Simulation summary

compound & case & functional & remark & result \\
\hline
clean InN(0001)-2×2 with In adatoms & reaction SiH4(g) → SiH3* + H* (dissociative adsorption; SiH3 goes to the In adatom and H to the In rest atom) at an adatom and the nearest rest atom (bare In and bare In), 1.30 nm² cell & HSE06-D3(BJ)//r2SCAN+rVV10 & r2SCAN+rVV10 missed its lab check on barriers; other bonds change too & energy barrier measured from the adsorbed state 0.13 eV; transition state energy with respect to the isolated reactants -0.42 eV; activation energy of the reverse reaction 0.51 eV; energetic span δE, max(E$_{j}$ − E$_{i}$) with state j after state i 0.13 eV \\
gas-phase dissociation AlMe(dmae)⁺ → Al(dmae) + CH3⁺ & dmae: 2-dimethylaminoethoxo & ωB97M-V//ωB97X-D3(BJ) & not checked against measurements & dissociation energy D_0 6.68 eV \\
gas-phase dissociation NHEt → CH2=NH + CH3 & parent molecule: ethylaminyl radical & ωB97M-V//ωB97X-D3(BJ) & not checked against measurements & bond dissociation energy D_0 0.91 eV \\
gaseous RhO(OH)⁺ & cation of: hydroxooxorhodium & ωB97M-V//ωB97X-D3(BJ) & - & 2S+1 (ground state) 2 \\